First-principles data

At the RPBE//r2SCAN+rVV10 level, the reaction C6H6 → C6H5* + H* (by C-H scission) on bare Mo(110) slab (surface cell area 1.12 nm²) (remark: not checked against measurements) shows a reaction energy to the adsorbed products, relative to the separated reactants of -0.86 eV.
At the optB88-vdW//rev-vdW-DF2 level, breakdown of CCH2CH2CCCHCHC already adsorbed on ruthenium (0001) into CCH2CH2C* and CCHCHC* (remark: not checked against measurements) shows a reaction energy with each species adsorbed separately of -0.41 eV.
According to optB88-vdW//rev-vdW-DF2, the bond scission of adsorbed Si3H8 that gives SiH3SiH2* and SiH3* on the Si-terminated (111) surface of CoSi2 (remark: not checked against measurements; an adsorbed state has a lower form, perhaps behind a barrier; a bond is so stretched that an adsorbate may be little more than its pieces) has a reaction energy with each species adsorbed separately of -1.42 eV.
According to rev-vdW-DF2, the reaction Ti(C2H4)(CH3)Cl2* → Ti(CH3)Cl2* + C2H4* on Al-terminated γ-TiAl(110) (remark: this method puts whole depositions too far uphill) has a reaction energy with each species adsorbed separately of 0.50 eV.
According to optB88-vdW//rev-vdW-DF2, the reaction Ir(cyclo[CH2CHCHCHCHCH])(EtCp)* → Ir(EtCp)* + cyclo[CH2CHCHCHCHCH]* on Ir(111) (remark: this method puts whole depositions too far uphill) has a reaction energy with each species adsorbed separately of -0.86 eV.
At the optB88-vdW//rev-vdW-DF2 level, CH3CH* → CH3C* + H* on the Al-terminated Al3Ti(110) surface (remark: not checked against measurements) shows a reaction energy with each species adsorbed separately of 0.17 eV.
According to rev-vdW-DF2, H transfer from adsorbed CH2N to the Ni/Si-terminated NiSi(010) surface (unit cell with b < a < c) to give HCN* and H* (remark: not checked against measurements) has a reaction energy with each species adsorbed separately of 0.09 eV.
At the rev-vdW-DF2//r2SCAN+rVV10 level, the etch step (*O)3Si(OH) + HF(g) → (*O)3SiF + H2O(g) (HF replacing OH) on amorphous SiO2 with a free OH density of 1.4 nm⁻² (Si site with initial Si-O bond lengths of 1.62, 1.64, 1.64 and 1.66 Å, cleavage of the 1.62 Å bond, 1.45 nm² surface cell) (remark: not checked against measurements; one patch of a glass that a learned potential made; one site of one small amorphous model; other bonds change too; the surface is metastable, as it has a lower form) shows an energy of the separated products relative to the separated reactants of -0.38 eV, an energy of the adsorbed products relative to the separated reactants of -0.70 eV and a desorption energy of the gas-phase product of 0.32 eV.
At the rev-vdW-DF2//r2SCAN+rVV10 level, the reaction N-H* + MgCp2 → N-Mg(C5H5)* + CpH (first ligand exchange) on Si(100)-(2×1), with one NH2 and one H on each dimer, and every NH2 on the same side of the row (1.18 nm² cell) (remark: not checked against measurements) shows an energy of the separated products relative to the separated reactants of -0.15 eV, a ΔE (separated reactants → adsorbed products, before desorption) of -0.48 eV and a desorption energy of the gas-phase product of 0.34 eV.
According to RPBE//rev-vdW-DF2, the reaction SiH2OC(CH3)(CHC(CH3)(O))* → SiHOC(CH3)(CHC(CH3)(O))* + H* on Si-terminated PtSi(011) (axes b < a < c) (remark: not checked against measurements) has a reaction energy with each species adsorbed separately of -0.60 eV.
According to rev-vdW-DF2//r2SCAN+rVV10, the reaction [CHO2]* + MoCl5 → Cl* + [CHO2]MoCl4 at a full inhibitor layer of HCOOH (bound by HCOOH + NH2* → CHO2* + NH3; 4.3 per nm²), less one molecule per cell, on a-Si3N4 with 4.3 NH2/nm² and 4.3 NH/nm² (surface cell area 1.16 nm²) (remark: not checked against measurements; its edge-sharing tetrahedra may be unusually reactive; one patch of a glass that a learned potential made; the separated products may be too high; the slab has a lower form) has an energy of the separated products relative to the separated reactants of 0.13 eV.
At the optB88-vdW//r2SCAN+rVV10 level, the reaction Ru(PhEt)(Et-chd·H)* + H2 → RuH(PhEt)* + Et-chd·H2 on Cu2O(100) with 5.6 bridging OH per nm² (a model of copper's native oxide), carrying the product of O-H* + Ru(PhEt)(Et-chd) → O-Ru(PhEt)(Et-chd·H)* (surface cell area 1.43 nm²) (remark: not checked against measurements; the gaseous product is hardly bound there; the path was followed in a higher electronic state) shows a reaction energy to the adsorbed products, relative to the separated reactants of 0.11 eV.
According to optB88-vdW//rev-vdW-DF2, the dissociation of adsorbed N2O into adsorbed NO and N on Rh(111) (remark: not checked against measurements) has a reaction energy with each species adsorbed separately of -1.86 eV.
At the RPBE//rev-vdW-DF2 level, the reaction MoHCp2* → MoH(Cp)* + (Cp)* on Si-terminated tetragonal MoSi2(112) (remark: this method puts whole depositions too far uphill; the surface itself rearranges) shows a reaction energy with each species adsorbed separately of -1.64 eV.
At the PBE0-D3(BJ) on r2SCAN+rVV10 geometries level, the reaction Si-N + HBr → Si-Br + H-N of one molecule with one Si-N bond in Si2N2O in the amorphous state (one typical 1.78 Å Si–N bond, bonded neighbours: 1 O and 3 N for the target Si, 3 Si for the outgoing N, whose back-bonds lie at 123° and 123° to the bond) (remark: the same calculation in r2SCAN+rVV10 missed its lab check on reaction energies; a learned potential made the glass; the molecule splits at another bond first; the attacked bond doesn't fully break) shows an energy change on reaction, starting from the free gas and the gas-free glass (negative when favoured) of 1.68 eV.
At the r2SCAN+rVV10//rev-vdW-DF2 level, the reaction Mo(N(CH3)2)4* → Mo(CH3NCH2)(N(CH3)2)3* + H* on Mo/N-terminated β-Mo2N(001) (remark: this method puts whole depositions too far uphill; may include the slab's own magnetism) shows a reaction energy with each species adsorbed separately of -0.27 eV.
At the r2SCAN+rVV10//rev-vdW-DF2 level, the reaction Al(Me-amd)(C2H5)2* → Al(C2H5)2* + Me-amd* on Al-terminated RuAl(100) (Me-amd: N,N'-dimethylacetamidinate) (remark: this method puts whole depositions too far uphill) shows a reaction energy with each species adsorbed separately of 0.27 eV.
At the rev-vdW-DF2 level, *C2H5 decomposition to *CH3 + *CH2 over the Si-terminated (021) facet of ZrSi2 (lattice constants c < a < b) (remark: not checked against measurements) shows a reaction energy with each species adsorbed separately of -0.13 eV.
According to RPBE//r2SCAN+rVV10, the etch step *TiF + HF(g) → *TiF-F + H (on 1 O) (HF splitting its H-F bond; once the site has reacted with 1 HF) on clean tetragonal SrTiO3(001) with TiO2 as the outermost layer (1.21 nm² supercell) (remark: not checked against measurements; a surface atom is also pulled from its site) has an energy of reaction, separated reactants to product of -0.87 eV.
According to ωB97M-V//r2SCAN+rVV10, the reaction O-H* + Hf(NMe2)4 → O-Hf(NMe2)3* + HNMe2 (Hf(NMe2)4 = tetrakis(dimethylamido)hafnium) at a full inhibitor layer of methanesulfonic acid (bound by MeSO3H + OH* → CH3SO3* + H2O; 4.2 per nm²), less one molecule per cell, on a-HfO2 with a surface OH coverage of 6.7 per nm² (surface cell area 1.19 nm²) (remark: not checked against measurements; one patch of a glass that a learned potential made; the reference layer relaxed to a lower form; the separated products may be too high) has an energy of the separated products relative to the separated reactants of -1.04 eV.
According to r2SCAN+rVV10//rev-vdW-DF2, Ti(C6H6)2* → Ti(C6H6)* + C6H6* on the Si-terminated TiSi(210) surface (b < c < a) (remark: this method puts whole depositions too far uphill) has a reaction energy with each species adsorbed separately of -0.77 eV.
At the RPBE//rev-vdW-DF2 level, C2H2* dissociation to 2 CH* on the Si termination of TaSi2(10-12) (remark: not checked against measurements) shows a reaction energy with each species adsorbed separately of -0.33 eV.
At the optB88-vdW//r2SCAN+rVV10 level, the reaction Ru(tmm)(CO)3 → Ru(tmm)(CO)2* + CO (Ru(tmm)(CO)3 = tricarbonyl(trimethylenemethane)ruthenium) on amorphous InGaZnO4 with 6.9 OH per nm² (1.16 nm² cell) (remark: not checked against measurements; one patch of a glass that a learned potential made; the slab has a lower form) shows a reaction energy to the adsorbed products, relative to the separated reactants of 0.20 eV, an energy of the separated products relative to the separated reactants of 0.38 eV and a desorption energy of the gaseous by-product of 0.18 eV.
At the r2SCAN+rVV10 level, the reaction CH3* + H* → CH4(g) (recombinative desorption) at two bonded surface atoms (Ga-CH3 and N-H) on otherwise clean GaN(10-10) surface (1.32 nm² supercell) (remark: not checked against measurements) shows an energy change of reaction, final state = separated products of 1.66 eV, an E_rxn, adsorbed final state, no desorption of 1.39 eV and a desorption energy of the gaseous product of 0.27 eV.